Pb2CdSnSe4 in P3m1, trigonal
functional: PET-MAD-S 1.6 (machine-learned potential)
remark: without LO-TO splitting
top zone-centre optical mode: 191 1/cm

BaAl2ZrO6 in P21/c, monoclinic
functional: PBEsol
remark: without LO-TO splitting
top zone-centre optical mode: 961 1/cm

Ir2Rh4Al3Sn3 in Pmmm, orthorhombic
functional: PBEsol
remark: without LO-TO splitting
top zone-centre optical mode: 340 1/cm

Co4LiIn3 in P4/mmm
functional: PBEsol
remark: without LO-TO splitting
top zone-centre optical mode: 494 1/cm

Pd3Co3Pt2Ni2 in P4mm, tetragonal
functional: MACE-MPA-0 (machine-learned potential)
remark: without LO-TO splitting
top zone-centre optical mode: 218 1/cm

Sr3Ta2ZrO9 in P-3m1, trigonal
functional: PBEsol
remark: without LO-TO splitting
top zone-centre optical mode: 761 1/cm

SrZn6 in P4/mmm, tetragonal
functional: PET-OMat-S (machine-learned potential)
remark: without LO-TO splitting
top zone-centre optical mode: 180 1/cm

MgZrFeGe2 in C2/m, monoclinic
functional: PBEsol
remark: without LO-TO splitting
top zone-centre optical mode: 332 1/cm

Mg2Pt9Pd in P4/mmm, tetragonal
functional: PBEsol
remark: without LO-TO splitting
top zone-centre optical mode: 296 1/cm

SrMg2Hg2 in I4/mmm, tetragonal
functional: HSE06
remark: without LO-TO splitting
top zone-centre optical mode: 231 1/cm

TaRuCoAl9 in R3
functional: PET-OMat-S (machine-learned potential)
remark: without LO-TO splitting
top zone-centre optical mode: 402 1/cm

Mo3Co3Cu in R3m
functional: EAM (force field)
remark: without LO-TO splitting
top zone-centre optical mode: 263 1/cm

InSnAs in I4mm, tetragonal
functional: PET-OMat-S (machine-learned potential)
remark: without LO-TO splitting
top zone-centre optical mode: 122 1/cm

BaTl2Se2O8 in R-3m, rhombohedral
functional: PBEsol
remark: without LO-TO splitting
top zone-centre optical mode: 830 1/cm

PuGa in R-3m, rhombohedral
functional: LDA
remark: not the ground state; doubtful: it relaxed to a cell whose proportions differ from the given one's by over 8%; without LO-TO splitting
top zone-centre optical mode: 173 1/cm

Ga5AlN4P2 in R3, rhombohedral
functional: PET-OMAD-S (machine-learned potential)
remark: without LO-TO splitting
top zone-centre optical mode: 621 1/cm

V8Ta in I4/mmm
functional: MACE-MPA-0 (machine-learned potential)
remark: without LO-TO splitting
top zone-centre optical mode: 235 1/cm

Cs4CrSe4 in I-42m
functional: MACE-MPA-0+D3(BJ) (machine-learned potential)
remark: without LO-TO splitting
top zone-centre optical mode: 326 1/cm

NiSi2 in Fm-3m
functional: WC
remark: without LO-TO splitting
top zone-centre optical mode: 334 1/cm

BaZrHf2O7 in C2, monoclinic
functional: PBEsol
remark: without LO-TO splitting
top zone-centre optical mode: 748 1/cm

WAu in Pm-3m, cubic
functional: EAM (force field)
remark: without LO-TO splitting
top zone-centre optical mode: 140 1/cm

HfPo in P63/mmc, hexagonal
functional: PET-MAD-S 1.6 (machine-learned potential)
remark: without LO-TO splitting
top zone-centre optical mode: 133 1/cm

La2PdNiSb2 in P-6m2, hexagonal
functional: HSE06
remark: without LO-TO splitting
top zone-centre optical mode: 206 1/cm

Ga5Al2Sb7 in I-4m2, tetragonal
functional: PET-MAD-S 1.6+D3(BJ) (machine-learned potential)
remark: without LO-TO splitting
top zone-centre optical mode: 339 1/cm